Simulation summary

zinc-blende InP (space group F-43m), S on P's site next to a vacancy of In, in its lowest form at each charge
functional: HSE
relaxation volume of the defect with charge -2, electron chemical potential at the VBM: -17.8 Å3
relaxation volume ΔV_rel of the -2 charge state, Fermi energy at the conduction band edge: -46.2 Å3
strain derivative of the defect formation energy, dE_f/dε, for biaxial tension in the (001) plane, q = -2, E_F at the VBM: 72 meV/%
lowest slope of formation energy vs. tensile strain among defect orientations, uniaxial stress along [110], charge -2, Fermi level at the valence band maximum: 31 meV/%
strain coefficient of the formation energy (tension positive) for uniaxial loading along [110] with free lateral relaxation, most positive over orientations, charge -2, Fermi level at E_V: 40 meV/%

gallium arsenide GaAs, Ta interstitial defect, in its lowest form at each charge
functional: HSE
relaxation volume in charge state 0: 12.1 Å3
dE_f/dε for biaxial strain in the (001) plane, tension positive, q = 0: -63 meV/%
strain sensitivity of the defect formation energy under [110] uniaxial tensile stress, signed minimum over orientations (q = 0): -47 meV/%
strain sensitivity of the defect formation energy under [110] uniaxial tensile stress, signed maximum over orientations (q = 0): -14 meV/%

beta-Ga2O3 (space group C2/m, no. 12), Be–Cl complex (Be_Ga–Cl_O), in its lowest form at each charge
functional: r²SCAN
remark: not checked against measurements
relaxation volume in charge state 0: 1.2 Å3
dE_f/dε for biaxial strain in the (001) plane, tension positive, q = 0: 72 meV/%
dE_f/dε (uniaxial stress ∥ [100], tensile ε > 0, q = 0): 31 meV/%

InAs (space group F-43m), Fe on In's site at the intrinsic stacking fault on (111), charge 0
functional: r2SCAN (VASP)
V_rel (far from the fault): -15.4 Å3

aluminum nitride AlN, Ti–Y complex (Ti_Al–Y_Al), in its lowest form at each charge
functional: DD-r2SCAN
remark: not checked against measurements
relaxation volume of the defect with charge -1, electron chemical potential at the VBM: 19.2 Å3
relaxation volume ΔV_rel of the -1 charge state, Fermi energy at the conduction band edge: 12.2 Å3
strain derivative of the defect formation energy, dE_f/dε, for biaxial tension in the (001) plane, q = -1, E_F at the VBM: -694 meV/%
lowest slope of formation energy vs. tensile strain among defect orientations, uniaxial stress along [100], charge -1, Fermi level at the valence band maximum: -253 meV/%
strain coefficient of the formation energy (tension positive) for uniaxial loading along [100] with free lateral relaxation, most positive over orientations, charge -1, Fermi level at E_V: -244 meV/%

rhombohedral LaAlO3 (space group R-3c), interstitial He, in the lowest form on its migration path
functional: GGA-PBEsol
remark: rough, as the host's stress is far from linear; depends on the cell's size; not checked against measurements
relaxation volume in charge state 0: 5.8 Å3

zinc-blende ZnS, Ni-on-Zn substitution, in its lowest form at each charge
functional: DD-r2SCAN
remark: not checked against measurements
relaxation volume in charge state 0: -1.3 Å3
dE_f/dε for biaxial strain in the (001) plane, tension positive, q = 0: 5 meV/%
strain sensitivity of the defect formation energy under [110] uniaxial tensile stress, signed minimum over orientations (q = 0): -5 meV/%
strain sensitivity of the defect formation energy under [110] uniaxial tensile stress, signed maximum over orientations (q = 0): 10 meV/%

hexagonal titanium aluminum carbide Ti2AlC (space group P63/mmc, no. 194), N diffusing interstitially, at the highest saddle for diffusion within the (001) plane, N next to 1 Al and 2 Ti
functional: r²SCAN
remark: rough, from a coarse k-mesh
trace of the relaxation volume tensor: 3.5 Å3